Within r²SCAN+rVV10, In3Cr2NbHf6 (space group Cmmm) is found to have a calculated band-gap energy of 0.00 eV.